Q: What does PBE give for CSi5 (P3m1)?
A: The density of electronic states g(E) within roughly 0.4 eV on either side of the Fermi level is 0.105 states/eV per atom.